Compound & Case & Functional & Remark & Result \\
\hline
amorphous form of Ga$_{2}$O$_{3}$ & Ga atom (bonded to 4 O; 3.88 Å from the defect) at an O vacancy with one H 2.1 Å away (charge -1; as H on metal; the missing O was bonded to 3 Ga; the metals nearest to the vacant site are Ga at 1.4 Å, Ga at 1.6 Å, Ga at 2.2 Å, Ga at 3.2 Å and Ga at 3.6 Å) & LAK on r²SCAN geometries & such values missed their lab check; a learned potential made the glass; metals trap two of the electrons; the sign means little, as η is near 1 & quadrupole coupling C_Q of ⁷¹Ga 24.9 MHz \\
a-GaZnO (Ga:Zn = 5:1) & Ga atom (bonded to 4 O at 1.82 to 1.87 Å) (the higher in coupling of 2 such), defect-free, melt-quenched sample 5 & r²SCAN with semicore states & such values missed their lab check; a learned potential made the glass & quadrupole coupling C_Q of ⁷¹Ga 22.1 MHz \\
amorphous In-Ga-Zn-O (In:Ga:Zn = 1:1:4) & Ga atom (bonded to 4 O; 2.22 Å from the defect) at interstitial H (charge -1; as H on metal; nearest metals Zn at 1.6 Å, Ga at 2.2 Å, Ga at 2.6 Å, Ga at 3.0 Å and Zn at 3.1 Å) & HSE06 on r²SCAN geometries & such values missed their lab check; a learned potential made the glass; usually not the lowest form at this charge; includes a lasting rearrangement of the glass & quadrupole coupling C_Q of ⁷¹Ga 31.7 MHz \\
amorphous In-Ga-Zn-O (In:Ga:Zn = 2:3:1) & Ga atom (bonded to 4 O; 2.63 Å from the defect) at interstitial H (charge +1; as a hydroxyl; nearest metals Ga at 2.6 Å, In at 2.7 Å, In at 2.7 Å, Zn at 3.2 Å and Ga at 3.2 Å) & r2SCAN & such values missed their lab check; a learned potential made the glass; includes a lasting rearrangement of the glass & quadrupole coupling C_Q of ⁷¹Ga 15.9 MHz; field-gradient asymmetry η 0.80 \\